| compound | symmetry | system | theory | result |
|---|---|---|---|---|
| GaZnMgPN4 | Pc, No. 7 | - | HSE | bulk modulus 185 GPa |
| FeCo5Ni12 | Cmmm | (010) surface, 10.5 Å film | PET-OMat-S (machine-learned potential) | specific surface energy 2.3 J/m2 |
| GaPt2Zr2 | C2/c, No. 15 | - | GGA-PBEsol | bulk modulus 173 GPa |
| Mg8YAg4 | C2/m | - | r²SCAN | DOS within ~0.4 eV of EF 0.465 states/eV per atom |